{"formula": "Sc2Pd2AgAu", "sg": "#38", "xc": "WC", "DOS within ~0.2 eV of E_F [states/eV per atom]": 0.604}